Si(110) surface covered with adsorbed hydrogen, reaction SiHCl3(g) + H* → SiHCl2* + HCl(g) (exchange with a surface group; the two bonds swap partners) at a surface Si atom, A = 1.25 nm² per surface cell
functional: transition-state theory on ωB97M-V//r2SCAN+rVV10
remark: not checked against measurements
log10 of the rate constant in s⁻¹ from the adsorbed state at 800 °C: -0.3

H-terminated Si(110) except at the reaction site, reaction SiH3* + H* → SiH2* + H2(g) (elimination from an adsorbed fragment; the group's H leaves with the other site's H) at two bonded surface atoms (Ge-SiH3 and Ge-H), A = 1.25 nm² per surface cell
functional: transition-state theory on RPBE//r2SCAN+rVV10
remark: not checked against measurements; may be too high, as the path was followed without spin
log10 of the rate constant in s⁻¹ at 400 °C: -2.4
log10 of the rate constant in s⁻¹ at 600 °C: 1.1
log10 of the rate constant in s⁻¹ at 800 °C: 3.3
log10 of the rate constant in s⁻¹ at 1000 °C: 4.8

α-cristobalite SiO2(101) with 4.9 single silanols per nm², reaction O-H* + SiCl4 → O-SiCl3* + HCl (first ligand exchange), 1.63 nm² cell
functional: transition-state theory on r2SCAN+rVV10
remark: this method missed its lab check on barriers
log10 of the rate constant in s⁻¹ from the adsorbed state at 300 °C: 3.9
log10 of the rate constant in s⁻¹ from the adsorbed state at 400 °C: 5.0